1. Y4GaTe3 [I-43m]: r2SCAN meta-GGA formation energy -1.41 eV per atom
2. SiAs₄Te₇ [#164]: r2SCAN+D4 formation energy 0.05 eV per atom
3. P₂O₅ [#15]: r2SCAN meta-GGA formation energy -2.06 eV per atom; vs experiment: P4O10 (phase not stated): formation enthalpy = -3008 kJ/mol (298 K)
4. La5IrAs4 [I4/m]: r2SCAN+rVV10 formation energy -1.54 eV per atom